Calculated properties

Calculations on a periodically ordered alloy containing 1 Ir_Ru per 16 Ru lattice sites in ruthenium (space group P6_3/mmc) (P-6m2 Ru15Ir cell, zero net charge, [0001] tensile loading, transverse and shear stresses relaxed) with r2SCAN meta-GGA yield a transverse strain ε_[2-1-10] under an applied tensile strain of 11% of -1.9 %, a transverse strain ε_[2-1-10] under an applied tensile strain of 12.5% of -2.1 % and a transverse strain ε_[2-1-10] under an applied tensile strain of 15% of -2.6 %.